C₃SiTaW [Cm] by PET-OMAD-S (machine-learned potential) => mean atomic volume 12.3 Å3/atom
BaBe2N2 [I4/mcm] by DFT (PBEsol) => mean atomic volume 13.2 Å3/atom
Fe₂Mn₅Ni₃ [P4/mmm] by DFT (r2SCAN) (remark: doubtful: it relaxed to a cell whose proportions differ from the given one's by over 8%) => mean atomic volume 12.7 Å3/atom
AlFeMgO₄ [Imma] by DFT (r2SCAN) (remark: not the ground state) => mean atomic volume 9.9 Å3/atom
C₆Ca₃Mg [Pm] by Hartree-Fock => mean atomic volume 17.1 Å3/atom
CoSe₂Ti₆ [P-62m] by SevenNet-l3i5 (machine-learned potential) => mean atomic volume 15.5 Å3/atom
AlInMg₄Ru₂ [C2/m] by DFT (PBEsol) => mean atomic volume 18.2 Å3/atom
ScIrPtZn [F-43m] by DFT (PBEsol) => mean atomic volume 15.0 Å3/atom
ScGeBiTe4 [R3m] by r2SCAN+rVV10 => mean atomic volume 30.6 Å3/atom
AlAs₃Ga₂ [P31m] by r2SCAN+rVV10 => mean atomic volume 22.6 Å3/atom
Au4Ag4GaSn [C2] by hybrid DFT (HSE06) => mean atomic volume 18.0 Å3/atom
BCo₆Ge₂ [P-62m] by DFT (PBEsol) => mean atomic volume 10.4 Å3/atom
La₂O₆ScY [P2₁/c] by DFT (PBEsol) => mean atomic volume 14.0 Å3/atom
ordered Hg₀.₄Zn₀.₆S [Cm] by SevenNet-l3i5 (machine-learned potential) => mean atomic volume 22.8 Å3/atom
IrRuSe₆Y₈ [Immm] by DFT (PBEsol) => mean atomic volume 23.5 Å3/atom
AgCdLiS₃SeSi [P1] by DFT (r2SCAN) => mean atomic volume 22.1 Å3/atom